Q: What does rev-vdW-DF2 give for atomic C adsorbed on Mo/Si-terminated tetragonal MoSi2(110) (remark: this method missed its lab check)?
A: The reaction energy of formation from gaseous CH4 and gaseous H2 is 1.41 eV.

Q: What does scalar-relativistic r2SCAN give for an isolated pair of neutral Ru and Cd atoms (lowest electronic state found, classical scattering by the repulsive part of the potential, by centre-of-mass energy) (remark: not checked against measurements)?
A: The momentum-transfer cross section at 100 eV is 5.11 Å², the momentum-transfer cross section at 300 eV is 3.24 Å², the momentum-transfer cross section at 1000 eV is 1.84 Å² and the momentum-transfer cross section at 3000 eV is 1.02 Å².